| compound | case | functional | remark | homogeneous-switching coercive field from the path's steepest slope, forward [MV/cm] | ideal coercive field from the steepest point of the switching energy profile, backward [MV/cm] |
|---|---|---|---|---|---|
| polar o-HfO2 with 12.5% of the cations replaced by Sc and 3.12% of the O sites left vacant as compensation | (111) layer under equibiaxial strain of +2%, one Hf28Sc4O62 special quasi-random cell, domain-wall-free switching with interchange of spacer and polar sublayers | DFT-PBEsol | the same calculation in r2SCAN+rVV10 missed its lab check; real films switch at far lower fields | 7.7 | 10.3 |
| polar o-Hf0.5Zr0.5O2 with 6.25% of the cations replaced by Gd and 1.56% of the O sites left vacant as compensation | (001) film with εxx = εyy = +2% in the film plane, one Hf15Zr15Gd2O63 SQS supercell, homogeneous reversal via space group Pbcm, O atoms traversing the cation planes | DFT (LDA) | the same calculation in r2SCAN+rVV10 missed its lab check; real films switch at far lower fields | 16.2 | 15.3 |
| Al,Ta-codoped polar orthorhombic Hf0.5Zr0.5O2 (Pca2₁) with 6.25% Al and 6.25% Ta on the cation sites | (001) film with εxx = εyy = 0% in the film plane, one Hf14Zr14Al2Ta2O64 SQS supercell, homogeneous reversal via space group Pbcm, O atoms traversing the cation planes | DFT (r2SCAN) | the same calculation in r2SCAN+rVV10 missed its lab check; real films switch at far lower fields | 16.6 | 17.7 |
| Ti-substituted Pca2₁ HfO2, 6.25% of cation sites | (001) film with εxx = εyy = +2% in the film plane, one Hf30Ti2O64 SQS supercell, homogeneous reversal via space group Pbcm, O atoms traversing the cation planes | r2SCAN+rVV10 | this method missed its lab check; real films switch at far lower fields | 16.2 | 16.2 |
| La,Ta-codoped polar orthorhombic HfO2 (Pca2₁) with 6.25% La and 6.25% Ta on the cation sites | (001) film with εxx = εyy = +2% in the film plane, one Hf28La2Ta2O64 SQS supercell, homogeneous reversal via space group Pbcm, O atoms traversing the cation planes | DFT (r2SCAN) | the same calculation in r2SCAN+rVV10 missed its lab check; real films switch at far lower fields | 17.8 | 17.6 |
| Ce-substituted Pca2₁ ZrO2, 12.5% of cation sites | +2% biaxially strained (111) film, disorder represented by a single Zr28Ce4O64 SQS, concerted polarization flip along the tetragonal pathway | r2SCAN+rVV10 | this method missed its lab check; probably an upper bound; real films switch at far lower fields | 4.9 | 4.8 |
| (Zn, Hf)-codoped w-AlN with Zn on 8.33% and Hf on 8.33% of cation sites | (0001)-oriented film at -3% epitaxial strain, biaxial, one Al40Zn4Hf4N48 special quasirandom structure, uniform switching through the hexagonal layered (h-BN-type) phase | DFT (LDA) | the same calculation in r2SCAN+rVV10 missed its lab check; real films switch at far lower fields | 45.9 | 45.3 |
| polar orthorhombic (Pca21) ZrO2 with Y on 3.12% of the cation sites, Gd on 3.12% of the cation sites and compensating vacancies on 1.56% of the O sites | stress-free, one quasi-random Zr30YGdO63 cell, uniform polarization reversal through the tetragonal structure | r2SCAN+rVV10 | this method missed its lab check; real films switch at far lower fields | 7.7 | 5.4 |
| polar o-ZrO2 with 6.25% of the cations replaced by Ho and 1.56% of the O sites left vacant as compensation | σ = 0, Zr30Ho2O63 SQS (one configuration), homogeneous P reversal through P4_2/nmc | r2SCAN+rVV10 | this method missed its lab check; real films switch at far lower fields | 7.6 | 5.7 |
| polar o-Hf0.25Zr0.75O2 with 6.25% of the cations replaced by Gd and 1.56% of the O sites left vacant as compensation | stress-free, single Zr23Hf7Gd2O63 special quasirandom structure, collective polarization reversal through the Pbcm intermediate with oxygen crossing the cation planes | r2SCAN+rVV10 | this method missed its lab check; real films switch at far lower fields | 16.0 | 15.1 |
| polar orthorhombic (Pca21) Hf0.5Zr0.5O2 with Er on 6.25% of the cation sites and compensating vacancies on 1.56% of the O sites | (001) film at +2% biaxial strain, one quasi-random Hf15Zr15Er2O63 cell, uniform polarization reversal with oxygen crossing the cation planes, through Pbcm | DFT (LDA) | the same calculation in r2SCAN+rVV10 missed its lab check; real films switch at far lower fields | 16.6 | 15.5 |
| wz-Al0.75Sc0.25N with O impurities on 6.25% of anion lattice sites, compensated by vacancies on 2.08% of cation lattice sites | (0001)-oriented film at -3% epitaxial strain, biaxial, one Al35Sc12N45O3 special quasirandom structure, uniform switching through the hexagonal layered (h-BN-type) phase | DFT (LDA) | the same calculation in r2SCAN+rVV10 missed its lab check; real films switch at far lower fields | 38.5 | 38.4 |
| polar orthorhombic (Pca21) ZrO2 with La on 12.5% of the cation sites and W on 6.25% of the cation sites | stress-free, one quasi-random Zr26La4W2O64 cell, uniform polarization reversal through the tetragonal structure | r2SCAN+rVV10 | this method missed its lab check; the path passes a structure below both polar states; probably an upper bound; the tetragonal structure is distorted; real films switch at far lower fields | 8.2 | 9.6 |
| polar orthorhombic (Pca21) Hf0.5Zr0.5O2 with Y on 9.38% of the cation sites and V on 9.38% of the cation sites | stress-free, one quasi-random Hf13Zr13Y3V3O64 cell, uniform polarization reversal with the polar and spacer layers swapping roles | DFT-PBEsol | the same calculation in r2SCAN+rVV10 missed its lab check; the polar phase is strongly distorted; real films switch at far lower fields | 5.4 | 6.6 |
| polar orthorhombic (Pca21) HfO2 with La on 6.25% of the cation sites and compensating vacancies on 1.56% of the O sites | (111) film at -2% biaxial strain, one quasi-random Hf30La2O63 cell, uniform polarization reversal with the polar and spacer layers swapping roles | DFT (LDA) | the same calculation in r2SCAN+rVV10 missed its lab check; real films switch at far lower fields | 7.6 | 7.1 |
| wurtzite GaN with Be on 16.7% of the cation sites and Ge on 16.7% of the cation sites | stress-free, one quasi-random Ga32Be8Ge8N48 cell, uniform polarization reversal through the layered hexagonal structure | r2SCAN+rVV10 | this method missed its lab check; real films switch at far lower fields | 38.2 | 38.7 |
| Ba,Nb-codoped polar orthorhombic Hf0.5Zr0.5O2 (Pca2₁) with 6.25% Ba and 12.5% Nb on the cation sites | stress-free, single Hf13Zr13Nb4Ba2O64 special quasirandom structure, collective polarization reversal through the Pbcm intermediate with oxygen crossing the cation planes | r2SCAN+rVV10 | this method missed its lab check; real films switch at far lower fields | 12.4 | 14.0 |
| polar o-HfO2 with 12.5% of the cations replaced by Gd and 3.12% of the O sites left vacant as compensation | (001) film with εxx = εyy = +2% in the film plane, one Hf28Gd4O62 SQS supercell, homogeneous reversal via space group Pbcm, O atoms traversing the cation planes | r2SCAN+rVV10 | this method missed its lab check; real films switch at far lower fields | 17.2 | 28.7 |
| Ba,W-codoped polar orthorhombic HfO2 (Pca2₁) with 6.25% Ba and 6.25% W on the cation sites | stress-free, single Hf28Ba2W2O64 special quasirandom structure, collective polarization reversal through the Pbcm intermediate with oxygen crossing the cation planes | DFT-PBEsol | the same calculation in r2SCAN+rVV10 missed its lab check; real films switch at far lower fields | 16.2 | 14.0 |
| AlN (wurtzite, overall cation-site occupancy: Mg 25%, Zr 25%, adjacent basal planes filled with dopants in turn) | zero stress, Al24Mg12Zr12N48 supercell, homogeneous polarization switching via the layered hexagonal phase | DFT-PBEsol | the same calculation in r2SCAN+rVV10 missed its lab check; real films switch at far lower fields | 8.8 | 8.8 |
| polar orthorhombic (Pca21) HfO2 with Lu on 6.25% of the cation sites and compensating vacancies on 1.56% of the O sites | (111) film at -2% biaxial strain, one quasi-random Hf30Lu2O63 cell, uniform polarization reversal with oxygen crossing the cation planes, through Pbcm | DFT (r2SCAN) | the same calculation in r2SCAN+rVV10 missed its lab check; real films switch at far lower fields | 19.7 | 19.6 |
| polar o-Hf0.25Zr0.75O2 with 12.5% of the cations replaced by Sc and 3.12% of the O sites left vacant as compensation | stress-free, single Zr21Hf7Sc4O62 special quasirandom structure, collective polarization reversal through the Pbcm intermediate with oxygen crossing the cation planes | DFT (LDA) | the same calculation in r2SCAN+rVV10 missed its lab check; real films switch at far lower fields | 18.6 | 18.8 |
| La,Ta-codoped polar orthorhombic Hf0.5Zr0.5O2 (Pca2₁) with 6.25% La and 6.25% Ta on the cation sites | (001) film with εxx = εyy = 0% in the film plane, one Hf14Zr14La2Ta2O64 SQS supercell, homogeneous reversal via space group Pbcm, O atoms traversing the cation planes | DFT-PBEsol | the same calculation in r2SCAN+rVV10 missed its lab check; real films switch at far lower fields | 16.5 | 16.0 |
| polar o-Hf0.75Zr0.25O2 with 6.25% of the cations replaced by La and 1.56% of the O sites left vacant as compensation | stress-free, one SQS (Hf23Zr7La2O63), homogeneous switching, polar layers become spacers and spacers become polar | DFT-PBEsol | the same calculation in r2SCAN+rVV10 missed its lab check; real films switch at far lower fields | 11.4 | 5.8 |